[DD-PBE0 on HSE06 geometries] w-aluminum nitride, hafnium–vacancy complex (HfAl–VAl), charge +1, spin 3/2, about Cs symmetry, nucleus: Al with 4 N at 1.85 to 1.89 Å, 3.82 Å from the atom with the most spin, mean of 2 alike (remark: the ground state is unsure): aluminum-27 nuclear quadrupole coupling eQV_zz/h = -5.93 MHz, integrated spin magnetization in the atom's Voronoi volume = 0.000 electrons
[r2SCAN on HSE06 geometries] o-hafnia [Pca2_1], scandium–hydrogen complex (Sc_Hf–H_i), charge -1, spin 1/2, about C1 symmetry, nucleus: Hf with 7 O at 2.03 to 2.27 Å, 4.71 Å from the atom with the most spin (remark: this charge is never the stable one; the electron may be partly the host's own): integrated spin magnetization in the atom's Voronoi volume = 0.007 electrons
[HSE06 on r2SCAN geometries] amorphous In-Ga oxide (In:Ga = 1:2), O atom (bonded to 1 In and 2 Ga; 3.91 Å from the defect) at an O vacancy (charge +2; the missing O was bonded to 2 In and 1 Ga; nearest metals Ga at 2.0 Å, In at 2.1 Å, In at 2.5 Å, In at 3.0 Å and In at 3.2 Å) (remark: such values missed their lab check; a learned potential made the glass): ¹⁷O NMR quadrupolar coupling parameter C_Q = 4.08 MHz
[r2SCAN+rVV10] Au_4/TiO2(110) (rutile, clean surface), lowest-energy non-flat-lying structure (remark: depends on the slab's thickness): minimum Au-Au interatomic distance in the cluster = 2.50 Å, shortest distance to a surface O atom = 2.06 Å, Q_Bader of the cluster = 0.09 e, sum of the Hirshfeld spin moments of the cluster atoms = 0.0 μ_B, adhesion energy relative to the free cluster frozen in its supported geometry (positive = bound) = 2.79 eV
[rev-vdW-DF2] solid Fe(C5H4Cl)(C5H5) (C5H4Cl has SMILES Clc1cc[cH-]c1), molecular crystal, P21/c, Z = 8 (primitive cell), ordered model of the disordered structure: average Fe–C bond length = 2.033 Å, closest intermolecular C···H contact = 2.64 Å, closest intermolecular Cl···H contact = 2.75 Å, minimum intermolecular H–H distance = 2.34 Å, closest intermolecular Fe···C contact = 4.28 Å
[r2SCAN+rVV10//rev-vdW-DF2] the reaction SiCl2F* → SiCl2* + F* on Si/Ti-terminated C54-TiSi2(131) (axes a < b < c) (remark: the same calculation in rev-vdW-DF2 missed its lab check; no saddle, as the path falls straight to the products; further bonds break past the saddle): top of the proposed energy profile, referenced to the adsorbed reactant = 0.08 eV
[optB88-vdW//rev-vdW-DF2] reaction Al(EtCp)I* → AlI* + (EtCp)* on Al-terminated Ni2Al3(10-11) (remark: this method puts whole depositions too far uphill): reaction energy E_rxn, non-interacting separate adsorbates = -0.58 eV
[r²SCAN] amorphous gallium-zinc oxide (1:1 Ga:Zn), O atom (bonded to 1 Ga and 3 Zn; 3.00 Å from the defect) at interstitial H (charge +1; as a hydroxyl; nearest metals Ga at 2.4 Å, Zn at 2.4 Å, Ga at 2.7 Å, Ga at 2.7 Å and Zn at 2.9 Å) (remark: such values missed their lab check; a learned potential made the glass; includes a lasting rearrangement of the glass): ¹⁷O NMR quadrupolar coupling parameter C_Q = 1.58 MHz, electric field gradient asymmetry parameter = 0.62
[optB88-vdW on rev-vdW-DF2 geometries] bare Ir(111), ordered monolayer of the thiol C6H5F9S (R-SH → RS* + ½ H2, R = 1H,1H,2H,2H-perfluorohexyl), 3.14 molecules per nm², 2 per cell (remark: this kind of calculation missed its lab check; such changes were mostly too negative; noisy by about 0.05 eV): coating-induced work function change = -0.50 eV
[HSE06] cubic gallium(III) phosphide, magnesium–silicon complex (MgGa–SiGa), most favourable atomic arrangement for each defect charge (remark: not checked against measurements): lowest principal elastic dipole moment at charge 0 (positive sign: defect expands the lattice) = 1.0 eV, median of the three elastic dipole tensor eigenvalues for the defect with charge 0 (positive when the crystal tends to expand) = 1.4 eV, maximum eigenvalue of the elastic dipole tensor P_ij for q = 0 (positive = expansive) = 2.0 eV
[r2SCAN on HSE06 geometries] HfZrO4 [Pc], Sc on Hf's site next to a vacancy of O, polar orthorhombic phase, Hf and Zr in alternate (001) planes, charge 0, spin 1/2, on the O site with 2 Hf and 1 Zr at a mean 2.11 Å, about C1 symmetry, nucleus: O with 2 Hf at 2.09 to 2.34 Å and 2 Zr at 2.18 to 2.22 Å, 2.22 Å from the atom with the most spin: integrated spin magnetization in the atom's Voronoi volume = 0.065 electrons
[harmonic transition-state theory on RPBE//rev-vdW-DF2] dissociation of adsorbed CH3CH2I into adsorbed CH3CHI and H on I-precovered Ru(0001) (4.9 I atoms per nm²), supercell area of 1.02 nm² (remark: the reactant is unbound in this method, so this means little): decadic logarithm of the forward rate coefficient in s⁻¹ at 200 °C = -2.6, decadic logarithm of the forward rate coefficient in s⁻¹ at 300 °C = 0.0, decadic logarithm of the forward rate coefficient in s⁻¹ at 400 °C = 1.8
[PBEsol] Ba:Hf0.5Zr0.5O2 in the antipolar Pbca phase, 3.12 cation% Ba, with compensating V_O on 1.56% of O sites, on a (111) polar-phase template at -2% epitaxial strain, in its own energetically favored orientation, one Zr16Hf15BaO63 quasirandom configuration (remark: not checked against measurements): shortest axis of the pseudocubic unit cell = 4.984 Å, middle pseudocubic lattice parameter = 5.061 Å, longest cell edge in the pseudocubic setting = 5.216 Å
[RPBE//r2SCAN+rVV10] hydroxylated ZnO (wurtzite) (0001), 5.6 bridging OH/nm^2, reaction O-Sn(NMe2)3* + H2O → O-Sn(NMe2)2(OH)* + HNMe2 (co-reactant's ligand exchange; following O-H* + Sn(NMe2)4 → O-Sn(NMe2)3* + HNMe2; the grafted Sn is bonded to one O and one OH of the surface), 1.08 nm² supercell (remark: not checked against measurements; the polar slab has an unscreened field): energy of adsorption before reaction, with negative values for bound states = -0.62 eV, energy change on going from the separated reactants to the separated products = -0.82 eV, E(separated products, best site found) − E(separated reactants) = -1.57 eV, product-complex energy relative to the separated reactants (products adsorbed, not yet desorbed) = -0.68 eV, product desorption energy = -0.13 eV
[HSE06] alpha-quartz silicon dioxide, oxygen divacancy (VO–VO), spin-polarized, total moment 0 μB at charge state 0 and 1 μB at charge state -1, not the lowest-energy structure but a metastable one at charge state 0 (remark: such values missed their lab check): reorganization energy in charge state 0, from the optimized geometry of charge state -1 = 1.31 eV, Huang–Rhys factor in charge state 0, starting from the geometry of charge state -1 = 43, effective mode energy in charge state 0, one-dimensional 0/-1 configuration coordinate = 24 meV, reorganization energy in charge state -1, from the optimized geometry of charge state 0 = 1.37 eV, Huang–Rhys factor in charge state -1, starting from the geometry of charge state 0 = 43, effective mode energy in charge state -1, one-dimensional 0/-1 configuration coordinate = 26 meV
[DD-PBE0 on HSE06 geometries] wurtzite GaN [P63mc], Fe on Ga's site next to Ge on Ga's site, charge +1, spin 5/2, about Cs symmetry, nucleus: Fe with 4 N at 1.95 to 2.01 Å, part of the defect and with the most spin (remark: transition-metal guests' couplings missed their lab check; the orbital term is left out, and may be large): A_iso(⁵⁷Fe) = -14.4 MHz, anisotropic ⁵⁷Fe hyperfine coupling constant b (A∥ = a + 2b) = 0.08 MHz